DFT results

Formula	Space group	Case	Functional	Distance between the B-As neighbours that the load stretches most (at 0% shear strain) [Å]	Distance between the B-As neighbours that the load stretches most (at 1.4% shear strain) [Å]	Distance between the B-As neighbours that the load stretches most (at 3.5% shear strain) [Å]	Distance between the B-As neighbours that the load stretches most (at 7% shear strain) [Å]	Distance between the B-As neighbours that the load stretches most (at 10.5% shear strain) [Å]	Distance between the B-As neighbours that the load stretches most (at 14% shear strain) [Å]
BAs	F-43m	in shear on (111) along [1-10], other stresses relaxed	r2SCAN	2.072	2.073	2.074	2.079	2.087	2.099